Calculated properties

crystal	case	theory	remark	initial-state Bader charge of Zn (no core hole) [e]	final-state Bader charge of Zn, including the core-hole charge [e]
bare amorphous InGaZnO4	surface Zn atom (bonded to 3 O, and to O of the adsorbate; 1.6 Å below the adsorbate-free surface's top heavy atom) beside adsorbed atomic O, coverage 0.86 per nm²	r2SCAN on r2SCAN+rVV10 geometries	one small patch, and a learned potential made the glass; a bond of the surface opens	1.32	1.89